Computed values

ωB97X-D3(BJ) gives gaseous TaCl5 a molecular dipole moment of 0.00 D.
PBE0-D3(BJ) gives gaseous TiBr(NMe2)3 a μ of 3.72 D, an E_HOMO of -6.58 eV, a calculated E_LUMO − E_HOMO of 5.70 eV, a vibrational zero-point energy of 647.1 kJ mol⁻¹, a standard entropy S° at 298 K of 550 J/(mol K) and a harmonic wavenumber of the strongest infrared band of 2984 cm⁻¹.
ωB97X-D3(BJ) gives gaseous Al(N(CH3)2)2F a molecular dipole moment of 2.02 D.
PBE0-D3(BJ) gives gaseous Sc(iBu)Cl2 a μ of 4.40 D, an E_HOMO of -7.00 eV, a calculated E_LUMO − E_HOMO of 5.43 eV, a vibrational zero-point energy of 320.7 kJ mol⁻¹, a standard entropy S° at 298 K of 428 J/(mol K) and a harmonic wavenumber of the strongest infrared band of 497 cm⁻¹.